DFT results

## θ-Al2O3 (C2/m), Mg on Al's site next to a vacancy of Al
r2SCAN results
remark: Mg_Al–v_Al can rearrange into a lower defect
metastable (-1/0) CTL above the VBM: -0.03 eV

## orthorhombic zinc metasilicate(100) (No. 72), terminated by O over Si and 2 O, from the bulk band edges
HSE06 results
valence band maximum below the vacuum level: 9.39 eV

## cubic O₈Ti₃Zn₂(100) (No. 212), terminated by Zn over TiO₄, from the bulk band edges
HSE06 results
E_vac − E_CBM: 3.59 eV

## MgFeIr4Ga2 (P4/mmm), (101) surface, ending in half a plane of MgFe over 2 Ir
r2SCAN results
outward relaxation of surface Mg atoms relative to the slab center: 0.03 Å
outward relaxation of surface Fe atoms relative to the slab center: -0.21 Å

## tetragonal As₄HgMgSn₂(110) (No. 82), terminated by HgSnAs₂ over MgSnAs₂, from the bulk band edges
r²SCAN+rVV10 results
valence band maximum below the vacuum level: 5.25 eV

## danburite (B₂CaO₈Si₂), (100) surface plane, terminated by O over 2 B, 2 O and 2 O
r2SCAN results
E_CBM − ESS (lowest unoccupied surface state): 0.40 eV
tensile surface stress τ averaged over in-plane directions: 0.6 N/m

## monoclinic HfO2 (P21/c), F on O's site next to Zr on Hf's site
PBE0 results
(0/+1) CTL above the VBM: 5.59 eV
(-1/0) CTL above the VBM: 6.03 eV

## orthorhombic iridium(III) sulfide (No. 60), point defect Cl(S), Wyckoff position 8d at (0.15, 0.11, 0.39)
r²SCAN with HSE06 band edges results
remark: further charges may be stable
no. of unpaired e⁻ (charge +1): 0.00
no. of unpaired e⁻ (charge 0): 1

## orthorhombic Au₂BaGeSe₄(010) (No. 23), terminated by 2 Se over BaAu₂Ge, from the bulk band edges
HSE06 results
valence band maximum below the vacuum level: 5.32 eV

## tetragonal AlGaO₆Te(100) (No. 102), terminated by 3 O over GaAlTe
r2SCAN results
surface energy σ: 1.54 J m-2

## AgPdRhO4 (Imma), (001) surface, ending in half a plane of Ag over 2 O, from the bulk band edges
r2SCAN results
E_vac − E_CBM: 4.49 eV

## rhombohedral As₄HgIn₄Se (No. 160), point defect Mg(In), Wyckoff position 3a at (0, 0, 0.6), chemical potentials most favourable to the defect
r²SCAN+rVV10 with HSE06 band edges results
defect formation energy ΔHD,q (q = 0, EF = EV): 1.54 eV
defect formation energy ΔHD,q (q = -1, EF = EV): 1.57 eV